DFT results

crystal  symmetry  case  experiment  method  remark  result
orthorhombic InPd4Mn  Cmcm  -  -  r2SCAN  -  net spin moment 0.00 μ_B/atom
Os4ZnAl6Si  P21  -  -  r2SCAN  -  net spin moment 0.00 μ_B/atom
tetragonal Zn2MgF6  P4_2/mnm  -  -  PBEsol  -  density 4.35 g/cm3
NaLi4CuSb2  R3m  -  -  r2SCAN  -  net spin moment 0.00 μ_B/atom
monoclinic Au4Ge3P5(100) surface  Pc  -  -  r2SCAN  -  surface energy 0.69 J m-2
LiCa6Co(SeO3)8  I-4  element: Co  -  PBEsol+U+V (U and V by linear response)  -  maximum local magnetic moment (PBEsol+U+V) 2.80 μ_B
KGaSe2  I4/mcm  -  -  the study of doping limits (r2SCAN, against HSE06's band edges)  -  p-type pinning level E_pin − E_VBM -0.48 eV; n-type Fermi-level limit below E_C 1.07 eV
rhombohedral BaRa2K2O4  R-3m  -  -  r2SCAN  -  rigidity modulus 24 GPa; E-modulus 61 GPa
rhombohedral ScY3O6(21-34) surface  R-3  -  -  HSE06, as a correction to r2SCAN  about 0.3 eV less on a face of like energy  HSE06 ionization potential 6.24 eV; depth of the HSE06 conduction band minimum below the vacuum level 0.02 eV
triclinic W3TaCu4O16  P1  -  -  r2SCAN  -  density 7.90 g/cm3; energy relative to competing phases 35 meV/atom; energy of cohesion 5.70 eV atom⁻¹; Fermi-level density of states 0.16 per eV per atom
tetragonal AlNaGe2P4  I-4  -  -  r2SCAN  -  rigidity modulus 27 GPa; E-modulus 72 GPa
Na4Pt6Ga7  Im-3m  -  -  r2SCAN  -  density 10.11 g/cm3; energy of cohesion 3.81 eV atom⁻¹; Fermi-level density of states 0.396 per eV per atom
cubic AlPd3  Pm-3m  -  -  r2SCAN  -  heat of formation -0.60 eV atom⁻¹
monoclinic TiAl3MgNaSi2O12  C2  -  -  HSE06  -  calculated smallest direct gap 5.37 eV
monoclinic Sn3Zn14Mg4PbTe2O32  C2  Li_Zn center  -  derived from HSE06, and from the study of a defect (r2SCAN, against HSE06's band edges, with one trapped carrier's self-interaction removed)  -  energy separation between the dopant's acceptor level and the closer band edge 1.01 eV
tetragonal BeHgS2  I-42d  -  -  r2SCAN  no self-trapped carrier was found  hole self-trapping energy 0.00 eV
Mg3Ni2Al  Fd-3m  -  -  r2SCAN  -  B_0 85 GPa
rhombohedral Cr4ZnTeS7  R3m  -  -  r2SCAN  -  net spin moment 0.77 μ_B/atom
hexagonal Ca4Ba3H12BrCl(10-11) surface  P-6  -  -  r2SCAN  -  surface energy 0.46 J m-2
La4RhSn4  C2/m  -  -  r2SCAN  -  B_0 64 GPa
cubic Cu2O  Pn-3m  -  density = 6 g/cm³ (cubic)  r2SCAN+U+rVV10  -  density 6.20 g/cm3; energy relative to competing phases -19 meV/atom
Bi2Al4O9  Pbam  -  density = 6220 kg/m³, or 6.22 g/cm³  PBEsol  -  density 6.21 g/cm3; energy relative to competing phases -7 meV/atom
tetragonal Sn15PbBe8Mg8P32  P-4  -  -  r2SCANh  -  density 3.78 g/cm3
cubic W7Hf  Im-3m  isolated Cr impurity  -  PBEsol  -  ΔH_sol(Cr on W site) 0.40 eV; solution energy of Cr on the W site at saturation 0.40 eV; volume change per Cr atom substituting for W -3.6 Å³